DFT results

regular Si-O bond near the interface of SiO<sub>2</sub> on Si<sub>0.75</sub>Ge<sub>0.25</sub>(001) strained to Si, 0.8 Å into the amorphous SiO2 from interface 1, total charge 0, reaction: Si-O + NH3 → Si-NH2 + H-O by r2SCAN (remark: one path at one site in one model; may include a change elsewhere in the stack; not checked against measurements) → initial-state energy relative to the isolated neutral site and gas-phase NH<sub>3</sub> 0.34 eV, transition-state energy relative to the isolated neutral site and gas-phase NH<sub>3</sub> 2.66 eV, ΔE<sub>FS</sub> vs. neutral site + NH<sub>3</sub>(g) 2.27 eV
O vacancy near the interface of SiO<sub>2</sub> on the (0001) and (000-1) faces of 4H-SiC, 3.1 Å into the amorphous SiO2 from interface 1, the Si face, (0001), of 4H-SiC against SiO2, total charge 0, reaction: Si-Si + NH3 → Si-NH2 + H-Si by HISS (remark: one path at one site in one model; the bonds that change differ from those named; an end point may not be fully relaxed; the reactants have a lower arrangement; not checked against measurements) → initial-state energy relative to the isolated neutral site and gas-phase NH<sub>3</sub> 0.83 eV